Task: estimate the a mean-field microkinetic model on rev-vdW-DF2 (worse than guessing on published processes) result for thermal ALD of molybdenum films on Mo(110) from MoI4, with HCOOH as the second reactant (doses: 10 Pa for 2 s then 100 Pa for 10 s, with 5 s purges) (remark: this model missed its lab check; saturation is unsure, as dense layers rebuild the surface; no growth of Mo; that may be false, as this functional puts deposition too far uphill).
Answer: net number of Mo atoms deposited per unit area per cycle at 200 °C 0.00 atoms/nm²

Q: What does a mean-field microkinetic model on rev-vdW-DF2 (worse than guessing on published processes) give for MoBr4/Si3H8 thermal ALD of Mo3Si (MoBr4 dosed first) on Si-terminated Mo3Si(110) (doses: 10 Pa for 2 s then 100 Pa for 10 s, with 5 s purges) (remark: this model missed its lab check; growth from the precursor alone may be false; some by-products' volatility is assumed; self-limited growth, off the film's composition)?
A: The net number of Mo atoms deposited per unit area per cycle at 100 °C is 5.2 atoms/nm², the net number of Si atoms deposited per unit area per cycle at 100 °C is 10 atoms/nm², the net number of Mo atoms deposited per unit area per cycle at 200 °C is 8.2 atoms/nm² and the net number of Si atoms deposited per unit area per cycle at 200 °C is 16 atoms/nm².

Q: What does a mean-field microkinetic model on r2SCAN+rVV10//rev-vdW-DF2 (worse than guessing on published processes) give for MoCl5/SiH3Cl thermal ALD of MoSi2 (MoCl5 dosed first) on Si-terminated t-MoSi2(112) (t = tetragonal) (doses: 10 Pa for 2 s then 100 Pa for 10 s, with 5 s purges) (remark: this model missed its lab check; some by-products' volatility is assumed; saturation is unsure, as dense layers rebuild the surface; etching; that may be false, as this functional puts deposition too far uphill; the amount may depend on the film's assumed reach)?
A: The net number of Mo atoms deposited per unit area per cycle at 300 °C is -4.0 atoms/nm², the net number of Si atoms deposited per unit area per cycle at 300 °C is -8.0 atoms/nm², the net number of Mo atoms deposited per unit area per cycle at 400 °C is -5.0 atoms/nm² and the net number of Si atoms deposited per unit area per cycle at 400 °C is -10 atoms/nm².